Calculated properties

- free-standing (110)-cut membrane of rutile-structured SnO$_{2}$ (P42/mnm) comprising 6 cationic layers, 2×1 cell, bare, 1 Zn and 1 V_O per 43 Å² cell with Zn substituted for Sn, dopants in the middle layers: one-shot HSE06 on r2SCAN+rVV10 orbitals and geometries (remark: not checked against measurements) solution energy (taking up wurtzite ZnO and giving off rutile SnO2) 2.236 eV per Zn